O vacancy with 2 of its neighboring O swapped for 2 N, near the a-Al2O3/a-InGaZnO4 interface, 1.2 Å into the amorphous Al2O3 from interface 1 | HSE06 (remark: one site in one model; a metastable level; the glass itself may hold the carrier; the defect moves or rebonds away from this site; includes a wider rearrangement of the stack; an unsure charge correction; this method missed its lab check) | transition level above valence band of amorphous InGaZnO4 (+3/+2): 1.76 eV
an O vacancy near the interface of amorphous SiO2 on amorphous InGaZnO4 (model 2), 0.5 Å into the amorphous InGaZnO4 from interface 1, at a site bonded to 1 In + 1 Si + 1 Zn | HSE06 (remark: one site in one model; a metastable level; the glass itself may hold the carrier; includes a wider rearrangement of the stack; not converged with the cell's size; this method missed its lab check) | transition level above valence band of amorphous InGaZnO4 (+1/0): 2.51 eV | transition level below conduction band of amorphous InGaZnO4 (+1/0): 0.11 eV | transition level above valence band of amorphous SiO2 (+1/0): 3.98 eV | transition level below conduction band of amorphous SiO2 (+1/0): 3.49 eV